Pt7Al (space group P4/mmm) by DFT-PBEsol -> phonon-limited resistivity at 300 K along the best direction 20.17 μΩ cm, ratio of the highest to the lowest resistivity by direction 1.24, phonon-limited resistivity at 77 K by Ziman's formula 4.22 μΩ cm, rise of the phonon-limited resistivity with temperature at 300 K 0.35 % per K, Drude lifetime of the electrons at 300 K 8.8 fs, plasma energy in PBEsol 5.07 eV
NaNbO$_3$ (space group R3c) by r²SCAN+rVV10 -> largest coupling of a longitudinal thickness vibration 32.7 %, largest longitudinal piezoelectric strain coefficient 72.7 pC/N, largest longitudinal piezoelectric stress coefficient 5.59 C/m², largest transverse coefficient e31,f of a clamped film 6.82 C/m², largest longitudinal piezoelectric voltage coefficient 85.2 mV m/N, largest harvesting figure e31,f²/ε 57.0 GPa
Mg5SiSb2 (space group R-3m) by r²SCAN+rVV10 -> volume 24 Å³/atom
Ba2ThPoO6 (space group R-3) by DFT (r2SCAN) -> hole mass in the heaviest direction 0.66 mₑ, holes' distance to the next band at their edge 1.64 eV, electrons' least distance to the next band, among the states near their edge 0.26 eV, holes' least distance to the next band, among the states near their edge 1.53 eV, distance from the electrons' edge to the other spin's 0.00 eV, distance from the holes' edge to the other spin's 0.00 eV
Pd$_3$AuTl$_2$Se (space group P4/nmm) by r²SCAN+rVV10 -> net moment 0.0 μB/atom
PSBr (space group Ama2) by optB86b-vdW -> energy of formation -0.2 eV/atom
Ag$_2$W$_2$O$_7$ (space group P-1) by hybrid DFT (HSE06) -> computed least direct gap 3.73 eV
Rb2NaInF6 (space group Fm-3m) by r²SCAN+rVV10 -> energy of formation -3.1 eV/atom
CaHSeI (space group Ima2) by DFT (r2SCAN) -> density 3.40 g/cm³, energy above competing phases 29 meV/atom, cohesive energy 3.31 eV/atom
RbAsSe$_2$ (space group C2/m) by hybrid DFT (HSE06) -> energy of formation -0.6 eV/atom
Li$_3$SbS$_3$ (space group R3m) by DD-r²SCANH with spin-orbit coupling -> excess of the least direct gap over the band gap by DD-r2SCANH 0.18 eV
PbBiAsTe (space group P4/mmm) by vdW-DF3-opt2 -> volume 31 Å³/atom